{"formula": "PbGe2Te3", "sg": "P3m1", "xc": "r2SCAN+rVV10", "E_form [eV/atom]": -0.2}
{"formula": "wurtzite AlSb", "sg": "P63mc, No. 186", "case": "temperature: 300, bands: hse06, carriers: holes, doping: 19", "xc": "phonons at Γ and the response to a field (r2SCAN)", "ε_static as supplied to AMSET": 11.4, "effective POP energy [meV]": 41}
{"formula": "ZnSc3B5", "sg": "Cmcm, No. 63", "xc": "DFT-PBEsol", "shear modulus μ [GPa]": 141, "E-modulus [GPa]": 328}
{"formula": "In2HgSe2", "sg": "P-6m2, No. 187", "xc": "r2SCAN with independent particles and HSE06's gap, where absorption reaches 1 per μm", "threshold energy hν for an absorption coefficient of 1 per micron [eV]": 1.37}